Calculated properties

With HSE (25% exact exchange in Si, 33% in Ge) defect energies with mass action, we obtain for 900 °C-grown Ge with 10^20.44/cm³ Ga doping and 10^20/cm³ Sn co-doping (remark: in holes, at the solubility limit) a doping limit in cm⁻³ (log10) of 20.72.
Calculations on ZnTe grown in a hydrogen ambient (10^−1 bar, 1000 °C, anion share 0.5) with As at a doping level of 10^20.2 cm⁻³ and given a post-growth anneal at 500 °C with VASP (PBEsol with hybrid band edges) (remark: in holes, at the solubility limit) yield a doping limit in cm⁻³ (log10) of 19.23.
Calculations on 4H-SiC grown at T = 1800 °C with anion share 1 and doped with B to 10^18.05 cm^-3 with our DFT code (r²SCAN) (remark: in holes, at the solubility limit) yield a doping limit in cm⁻³ (log10) of 18.54.
Calculations on Na-doped (10^16.4 cm⁻³) SnS alloyed with 50% SnSe and grown at 400 °C with an anion share of 1 with VASP (PBEsol with hybrid band edges) (remark: in holes, at the solubility limit) yield a doping limit in cm⁻³ (log10) of 19.90.